DFT results

Calculations on an interstitial N2 molecule in amorphous InGaZnO4 (at a site beside a void where it rests at charge 0 as an N2 molecule, with N bonded to Zn at 2.20 Å, and N bonded to In at 2.60 Å, Fermi level at the conduction band minimum, against N2 gas) with DFT-HSE06 (remark: a learned potential made the glass; not checked against measurements; without dispersion; one site in one model) yield a formation energy at charge 0 of 1.85 eV.
Calculations on CH3C(CH2)C(CH3)CH3 adsorbed on the Ru(10-11) surface with rev-vdW-DF2 (remark: this method missed its lab check) yield an E_form using CH4 gas and H2 gas as references of 3.08 eV.